{"formula": "β-Si₃N₄(0001) slab capped with 6.0 NH₂/nm² and 6.0 NH/nm²", "case": "etch step (*N)2(*NH)Si(OH) + H2O(g) + NH3(g) → (*N)(*NH)Si(OH)2 + *NH + NH3(g) (H2O breaking the Si-N back bond (to *N), with NH3 as the proton's relay), 1.50 nm² cell", "xc": "transition-state theory on HSE06-D3(BJ)//r²SCAN+rVV10", "remark": "r2SCAN+rVV10 missed its lab check on barriers", "log₁₀[k(25 °C)/s⁻¹] for reaction from the adsorbed complex": -28.6, "log₁₀[k(250 °C)/s⁻¹] for reaction from the adsorbed complex": -11.4, "log₁₀[k(600 °C)/s⁻¹] for reaction from the adsorbed complex": -2.2}
{"formula": "α-cristobalite SiO2(101) with 4.9 single silanols per nm²", "case": "reaction O-AlEt2* + H2O2 → O-AlEt(OOH)* + C2H6 (co-reactant's ligand exchange; following O-H* + AlEt3 → O-AlEt2* + C2H6; the grafted Al is bonded to one O and one OH of the surface), 1.63 nm² cell", "xc": "transition-state theory on HSE06-D3(BJ)//r²SCAN+rVV10 with a CCSD(T) cluster correction", "remark": "r2SCAN+rVV10 missed its lab check on barriers", "log10(kf/s⁻¹) at 300 °C starting from the adsorbed pre-reaction complex": 5.1, "log10(kf/s⁻¹) at 400 °C starting from the adsorbed pre-reaction complex": 6.2}
{"formula": "Ge(100)-(2×1), with one Br on each dimer atom", "case": "etch step (*Ge)2(*GeBr)GeBr + H2O(g) + H2O(g) → (*Ge)2(*GeBr)Ge(OH) + HBr(g) + H2O(g) (H2O replacing Br, with a second H2O as the proton's relay), 1.28 nm² cell", "xc": "transition-state theory on HSE06-D3(BJ)//r²SCAN+rVV10 with a ωB97M-V cluster correction", "remark": "r2SCAN+rVV10 missed its lab check on barriers; the products lie above the transition state; the saddle may be that of another motion", "log₁₀[k(25 °C)/s⁻¹] for reaction from the adsorbed complex": -9.0, "log₁₀[k(250 °C)/s⁻¹] for reaction from the adsorbed complex": -0.4, "log₁₀[k(600 °C)/s⁻¹] for reaction from the adsorbed complex": 4.0}
{"formula": "β-Ga₂O₃(010), hydroxylated, terminal OH 5.8 nm⁻², bridging OH 5.8 nm⁻²", "case": "reaction O-InCl2* + H2O → O-InCl(OH)* + HCl (co-reactant's ligand exchange; following O-H* + InCl3 → O-InCl2* + HCl; the grafted In is bonded to one O and two OH of the surface), 1.37 nm² cell", "xc": "transition-state theory on HSE06-D3(BJ)//r²SCAN+rVV10", "remark": "r2SCAN+rVV10 missed its lab check on barriers; the barrier may be largely the molecule's release from another site; the products lie above the transition state", "lg(k/s⁻¹), adsorbed state → TS, at 300 °C": 3.4, "lg(k/s⁻¹), adsorbed state → TS, at 400 °C": 4.8}
{"formula": "otherwise H-covered Si(110)", "case": "reaction CH3* + H* → CH4(g) (recombinative desorption) at two top atoms that face each other across a trough (Si-CH3 and Ge-H), 1.25 nm² cell", "xc": "transition-state theory on r²SCAN+rVV10", "remark": "this method missed its lab check on barriers", "decimal logarithm of the barrier-crossing rate constant in s⁻¹ from the initial state at 400 °C": -5.8, "decimal logarithm of the barrier-crossing rate constant in s⁻¹ from the initial state at 600 °C": -1.5, "decimal logarithm of the barrier-crossing rate constant in s⁻¹ from the initial state at 800 °C": 1.3, "decimal logarithm of the barrier-crossing rate constant in s⁻¹ from the initial state at 1000 °C": 3.1}
{"formula": "hydroxylated α-Al₂O₃(0001) surface bearing 15.3 bridging OH per nm²", "case": "reaction O-ZnEt* + H2O → O-Zn(OH)* + C2H6 (co-reactant's ligand exchange; following O-H* + ZnEt2 → O-ZnEt* + C2H6; the grafted Zn is bonded to one O and two OH of the surface), 1.37 nm² cell", "xc": "transition-state theory on r²SCAN+rVV10", "remark": "this method missed its lab check on barriers; the reference surface relaxed to a lower form", "log10(kf/s⁻¹) at 300 °C starting from the adsorbed pre-reaction complex": 2.0, "log10(kf/s⁻¹) at 400 °C starting from the adsorbed pre-reaction complex": 3.6}
{"formula": "monoclinic HfO₂(-111) hydroxylated to 2.3 terminal OH/nm² and 2.3 bridging OH/nm²", "case": "reaction O-H* + SiH(NMe2)3 → O-SiH(NMe2)2* + HNMe2 (first ligand exchange), 1.31 nm² cell", "xc": "transition-state theory on HSE06-D3(BJ)//r²SCAN+rVV10", "remark": "r2SCAN+rVV10 missed its lab check on barriers; a higher saddle may lie on the way", "log10(kf/s⁻¹) at 100 °C starting from the adsorbed pre-reaction complex": 6.2, "log10(kf/s⁻¹) at 200 °C starting from the adsorbed pre-reaction complex": 7.5, "log10(kf/s⁻¹) at 300 °C starting from the adsorbed pre-reaction complex": 8.3, "log10(kf/s⁻¹) at 400 °C starting from the adsorbed pre-reaction complex": 8.9}
{"formula": "(10-10) surface of ruthenium carrying 1.1 Cl per nm² on the terrace", "case": "etch step *RuOCl2 + *Cl → RuOCl3(g) (the Ru is an adatom, and takes Cl from the terrace), 0.92 nm² cell", "xc": "transition-state theory on RPBE//r²SCAN+rVV10", "remark": "not checked against measurements; its electronic state is in doubt; r2SCAN+rVV10's magnetism here may be an artefact; the products lie above the transition state", "log10[k(25 °C)/s⁻¹] for crossing the barrier": 4.1, "log10[k(250 °C)/s⁻¹] for crossing the barrier": 7.8, "log10[k(600 °C)/s⁻¹] for crossing the barrier": 9.8}